Computed values

We ran rev-vdW-DF2 on the bimolecular surface step from Al(CH₃CH(CH₂)CH₃)2* + TiF₄* to Al(CH₃CH(CH₂)CH₃)2F* + TiF₃* on Al₃Ti(110) terminated by Al atoms (remark: the barrier may be too low, as DFT didn't follow the whole path) and found that its Ti-F distance in the transition state (breaking bond) is 2.58 Å, its Al-F distance in the transition state (forming bond) is 1.94 Å, its magnitude of the transition state's imaginary frequency (rigid slab) is 11 cm-1, its net Bader charge on the adsorbate in the transition state is -1.42 e and its zero-point correction to the forward barrier is -0.03 eV.